| compound | space group | theory | result |
|---|---|---|---|
| Rh8CaSr3 | R3m, #160 | r²SCAN | resistivity times mean free path along worst axis 16.3 ×10⁻¹⁶ Ω m²; spin polarisation of current 41 % |
| ThTl3Cl7 | Cm, #8 | r2SCAN shifted to the HSE06 gap with spin–orbit coupling | refractive index at 589 nm (along b) 2.01; refractive index at 589 nm (at 22° from a) 2.03; refractive index at 589 nm (at 42° from c) 2.04 |